SnO2 (P42/mnm) with I on 3.12% of the O sites (1.7×10²¹ cm⁻³), periodic array of neutral dopants, at the undoped r2SCAN lattice, site symmetry m, no spin-orbit coupling
functional: LAK on r2SCAN geometries
remark: the same calculation in HSE06 missed its lab check; the host is distorted throughout the cell; another form is close in energy, and other methods may prefer it
increase in the optical gap ΔEg,opt (undoped host, rigid bands, equal electron density): 1.776 eV
rigid-band conductivity effective mass of the pure host at the same free-electron density: 0.454 m_e
rigid-band unscreened plasma energy of the pristine host at equal electron density: 2.29 eV

CdTe (F-43m) with Cl on 3.12% of the Te sites (4.5×10²⁰ cm⁻³), periodic array of neutral dopants, at the undoped r2SCAN+rVV10 lattice, no spin-orbit coupling
functional: LAK on r2SCAN geometries
remark: the same calculation in HSE06 missed its lab check; the sampled k-points may miss some valleys
upward shift of the absorption onset energy (pristine host, same electron density, uniform neutralising background): 1.075 eV
m*_opt (undoped host + jellium, same electron concentration): 0.356 m_e
Drude plasma frequency of the pristine host with the same electron concentration and a uniform compensating background: 1.32 eV

hexagonal wurtzite CdS (P6₃mc) containing 5.5×10²⁰ Br per cm³ on S sites, 2.78% of them, ordered neutral dopants, r2SCAN+rVV10 lattice parameters of the pristine host, spin-orbit coupling neglected
functional: LAK on r2SCAN geometries
remark: the same calculation in HSE06 missed its lab check
increase in the optical gap ΔEg,opt (undoped host, rigid bands, equal electron density): 1.026 eV
rigid-band conductivity effective mass of the pure host at the same free-electron density: 0.382 m_e
rigid-band unscreened plasma energy of the pristine host at equal electron density: 1.41 eV

GaN:Hf (P63mc, [Hf] = 2.7×10²¹ cm⁻³, 6.25% of Ga sites), without spin-orbit coupling, periodic arrangement of neutral dopant atoms, undoped bulk r2SCAN cell dimensions
functional: TASK on r2SCAN geometries
remark: the same calculation in HSE06 missed its lab check
increase in the optical gap ΔEg,opt (undoped host, rigid bands, equal electron density): 2.227 eV
rigid-band conductivity effective mass of the pure host at the same free-electron density: 0.603 m_e
rigid-band unscreened plasma energy of the pristine host at equal electron density: 2.51 eV

InGaZnO4 (R3m) with [I_O] = 7.7×10²⁰ cm⁻³ (1.56% of all O sites), Ga and Zn each in their own layers, supercell of neutral dopants, dopant site with 1 Ga and 3 Zn nearest neighbors, lattice constants from undoped r2SCAN, SOC not included
functional: r2SCAN
remark: the same calculation in HSE06 missed its lab check
increase in the optical gap ΔEg,opt (undoped host, rigid bands, equal electron density): 1.005 eV
rigid-band conductivity effective mass of the pure host at the same free-electron density: 0.391 m_e
rigid-band unscreened plasma energy of the pristine host at equal electron density: 1.64 eV

GaAlAs2 (P-4m2) with Si on 3.12% of the Al sites (3.4×10²⁰ cm⁻³), ordered alloy, periodic array of neutral dopants, at the undoped r2SCAN lattice, no spin-orbit coupling
functional: LAK on r2SCAN geometries
remark: the same calculation in HSE06 missed its lab check
increase in the optical gap ΔEg,opt (undoped host, rigid bands, equal electron density): 0.184 eV
rigid-band conductivity effective mass of the pure host at the same free-electron density: 0.311 m_e
rigid-band unscreened plasma energy of the pristine host at equal electron density: 1.23 eV

GaSb (F-43m) with Be on 1.56% of the Ga sites (2.7×10²⁰ cm⁻³), periodic array of neutral dopants, at the undoped r2SCAN+rVV10 lattice, no spin-orbit coupling
functional: LAK on r2SCAN geometries
remark: the same calculation in HSE06 missed its lab check
absorption-edge blueshift: 0.325 eV
m*h,opt: 0.313 m_e
ωp (unscreened): 1.10 eV

InGaZnO4 (R3m) with [F_O] = 4.9×10²⁰ cm⁻³ (1% of all O sites), Ga and Zn separated into different layers, periodic neutral dopants, 1Ga+3Zn neighbor site, undoped r2SCAN lattice parameters, site sym. 3m, w/o SOC
functional: LAK on r2SCAN geometries
remark: the same calculation in HSE06 missed its lab check; another form is close in energy, and other methods may prefer it
increase in the optical gap ΔEg,opt (undoped host, rigid bands, equal electron density): 0.766 eV
rigid-band conductivity effective mass of the pure host at the same free-electron density: 0.359 m_e
rigid-band unscreened plasma energy of the pristine host at equal electron density: 1.37 eV

InGaZnO4 (R3m) with [Sn_Zn] = 4.9×10²⁰ cm⁻³ (4% of all Zn sites), layered Ga/Zn ordering, periodically repeated neutral impurities, r2SCAN lattice of the pure host crystal, spin-orbit coupling not included
functional: r2SCAN
remark: the same calculation in HSE06 missed its lab check
increase in the optical gap ΔEg,opt (undoped host, rigid bands, equal electron density): 1.141 eV
rigid-band conductivity effective mass of the pure host at the same free-electron density: 0.415 m_e
rigid-band unscreened plasma energy of the pristine host at equal electron density: 1.81 eV